First-principles data

| Crystal | Space group | Theory | Result |
|---|---|---|---|
| LiY | P-3m1, trigonal | DFT-r2SCAN | mean atomic volume 28.8 Å^3/atom |
| Ga2C | P-1, triclinic | DFT-r2SCAN | mean atomic volume 14.5 Å^3/atom |
| Mg3(BO3)2 | R-3c, rhombohedral | GW (G0W0@r2SCAN) | theoretical band gap 7.48 eV |
| V3Te2Se | Pmma, orthorhombic | r2SCAN+rVV10 | net spin moment 0.00 Bohr magnetons per atom |